With r²SCAN+rVV10, we obtain for Mn at the Ru position in Ba3ZrRu2O9 (P63/mmc) (1 out of 4) a near-EF spin polarization of -70.39 %, a net spin magnetic moment per cell of 1 Bohr magnetons and a largest local spin magnetic moment μ_spin of 2.578 Bohr magnetons. With HSE06, we obtain for Co4CuGa5 (110) (P4/mmm) (thickness t = 8.0 Å) (remark: doubtful) a near-EF spin polarization of -0.46 %. Calculations on Mo substituting for W (site 1 of 3) in TaW3Se7Te (P3m1) (16.7% Mo) with HSE06+D3(BJ) yield a near-EF spin polarization of -15.41 %, a net spin magnetic moment per cell of 1.725 Bohr magnetons and a largest local spin magnetic moment μ_spin of 0.435 Bohr magnetons. Calculations on CrRu5Si4 (P4/mmm) with PBEsol (remark: not the ground state; doubtful) yield a near-EF spin polarization of 18.31 %. Calculations on Ni5Pt3Pd6Al2 (C2) with r²SCAN yield a near-EF spin polarization of -48.72 % and a largest local spin magnetic moment μ_spin of 0.895 Bohr magnetons. With r²SCAN, we obtain for Au at the Co position (9-fold site) in ZrCoZn (P31m) (1 out of 9) (remark: doubtful: the run may have ended in a false, metastable or unconverged electronic or spin state) a near-EF spin polarization of -9.09 %, a net spin magnetic moment per cell of 1.817 Bohr magnetons and a largest local spin magnetic moment μ_spin of 1.151 Bohr magnetons. With PBEsol, we obtain for Mn at the vanadium position in Ti3VC2 (P63/mmc) (1 out of 8) a near-EF spin polarization of -1.95 %, a net spin magnetic moment per cell of 2.614 Bohr magnetons and a largest local spin magnetic moment μ_spin of 3.061 Bohr magnetons. Calculations on Sc12CuIn3 (P4/mmm) with PBEsol (remark: doubtful: the average over energy may be far from the value at the Fermi level itself, and can even change the other way) yield a near-EF spin polarization of 17.25 %. With r²SCAN, we obtain for the (11-20) surface of FeCo4Ni (P3m1) (7.4 Å film) (remark: doubtful: the cells may differ in a second way, such as a distortion that only some of them made, so their differences needn't come from the stated change) a near-EF spin polarization of -65.39 %. Calculations on a neutral Cu interstitial in Ba3Hf2VO9 (P-3m1) (30-atom cell) with PBEsol yield a near-EF spin polarization of 97.70 %, a net spin magnetic moment per cell of 3 Bohr magnetons and a largest local spin magnetic moment μ_spin of 1.246 Bohr magnetons. Calculations on Cu9Co2Sb (P-3m1) with r²SCAN (remark: not the ground state) yield a near-EF spin polarization of -15.73 % and a largest local spin magnetic moment μ_spin of 1.954 Bohr magnetons. Calculations on Hf5MnRh4 (110) (P4/mmm) (thickness t = 9.0 Å) with PBEsol yield a near-EF spin polarization of -26.07 % and a largest local spin magnetic moment μ_spin of 1.945 Bohr magnetons.